Calculated properties

Compound  Symmetry  Case  Method  Remark  E_vac − EF [eV]
ZrTiSe₂Te₂  -  neutral antisite Ti on the Te sublattice in a sheet, 36-atom host supercell  r2SCAN  doubtful  4.71
GaO  Imm2  (110) surface, 11.5 Å film  r2SCAN  -  5.23
TiPdSi  Pnma, #62  (001) slab, t_film = 14.7 Å  HSE06  -  3.92
Ti₃In₂  R3̄m, #166  (101̄1) slab, t_film = 11.7 Å  PBEsol  -  4.18
Ag₆Al  R3̄, #148  (0001) slab, t_film = 11.6 Å  LDA  -  4.79
Sr₃MgIn₂  P4/mmm, #123  (110) slab, t_film = 5.7 Å  vdW-DF-cx  -  1.64
Ca₂ScPd₃  -  (101)-oriented slab, ~10 Å thick, indexed on the ordered crystal's axes, outermost Ca replaced by La  PBEsol  -  3.09
VSe2  -  sheet  LDA  doubtful  5.75